HfPtRuSb₂Ti (Cc, No. 9)
functional: SevenNet-l3i5 (machine-learned potential)
enthalpy of formation: -0.77 eV/atom

Ge₂MoTaV₂ (P4mm, No. 99)
functional: WC
remark: doubtful: it includes the strain energy of another functional's geometry
enthalpy of formation: -0.29 eV/atom

Br₆Ca₂InNa (R3, No. 146)
functional: MACE-MPA-0 (machine-learned potential)
enthalpy of formation: -1.82 eV/atom

Be₃S₃SeZn (P3m1, No. 156)
functional: DFT-HSE06
enthalpy of formation: -1.03 eV/atom

HgMg₅S₃Se₃ (P3m1, No. 156)
functional: r2SCAN+D3(BJ)
enthalpy of formation: -1.33 eV/atom

AlN₆Sc₅ (P2/m, No. 10)
functional: DFT-PBEsol
enthalpy of formation: -1.90 eV/atom

PtO (P42/mmc)
functional: RPA@r2SCAN
enthalpy of formation: -0.34 eV/atom
observed: formation enthalpy = -71.2 kJ/mol (298 K)

CrNi₄ (I4/m, No. 87)
functional: DFT (LDA)
enthalpy of formation: -0.04 eV/atom

CdLiRbS₂ (I4̄m2, No. 119)
functional: DFT (LDA)
enthalpy of formation: -1.16 eV/atom

GaSSbSe₂ (P3m1, No. 156)
functional: r2SCAN+D3(BJ)
enthalpy of formation: -0.43 eV/atom

cubic F₆MgZr
functional: DFT-PBEsol
enthalpy of formation: -3.70 eV/atom

La₄O₄Pb₃Zr (I4mm, No. 107)
functional: MACE-MPA-0 (machine-learned potential)
enthalpy of formation: -2.11 eV/atom

Au₂Bi₂CsK₃ (Pm, No. 6)
functional: MACE-MPA-0+D3(BJ) (machine-learned potential)
enthalpy of formation: -0.39 eV/atom

Al₂AsIn₂P₃ (R3m, No. 160)
functional: DFT-HSE06
remark: doubtful: it includes the strain energy of another functional's geometry
enthalpy of formation: -0.48 eV/atom

Co2CuSi2 (P4/mbm)
functional: DFT-HSE06
remark: doubtful: it includes the strain energy of another functional's geometry
enthalpy of formation: -0.21 eV/atom

Y4O (Pm-3m)
functional: DFT-r2SCAN
enthalpy of formation: -1.15 eV/atom

ordered Cs₀.₇₅Li₀.₂₅Br (Pm3̄m, No. 221)
functional: AM05
enthalpy of formation: -1.84 eV/atom

CsLiZnTe2 (I-4m2)
functional: WC
enthalpy of formation: -0.87 eV/atom

Al₂Mg₅Ti (C222, No. 21)
functional: MACE-MPA-0 (machine-learned potential)
enthalpy of formation: 0.03 eV/atom

AlGaRh₄Sn₂ (Pmmm, No. 47)
functional: DFT-PBEsol
enthalpy of formation: -0.58 eV/atom

CuLuOS (R3̄m, No. 166)
functional: DFT-HSE06
remark: doubtful: it includes the strain energy of another functional's geometry
enthalpy of formation: -2.17 eV/atom

B₂Nb₄SSn (P6̄m2, No. 187)
functional: DFT-PBEsol
enthalpy of formation: -0.76 eV/atom

INSn (P4/nmm, No. 129)
functional: r2SCAN+D3(BJ)
enthalpy of formation: 0.14 eV/atom

AgIn₂Sn (Cm, No. 8)
functional: DFT (LDA)
remark: doubtful: it includes the strain energy of another functional's geometry
enthalpy of formation: 0.05 eV/atom